DFT results

| compound | space group | case | method | result |
|---|---|---|---|---|
| Ti2NbRh2Cu2Al | Pmm2 | - | PBEsol | cell volume per atom 14 A^3/atom |
| L12 Pt3Ag | Pm-3m | Pb substituting for Ag, 12.5% Pb | WC | mean density of states in a window of roughly ±0.4 eV centred on EF 0.899 states/eV per atom |
| chromium metal | Im-3m, No. 229 | (311) slab, 5.5 Å thick film | r²SCAN | mean density of states in a window of roughly ±0.2 eV centred on EF 0.930 states/eV per atom |
| Sr2PdAg3Zn4 | P-4m2 | Hg substituting for Zn (site 1 of 3), 12.5% Hg | r²SCAN | mean density of states in a window of roughly ±0.4 eV centred on EF 0.433 states/eV per atom |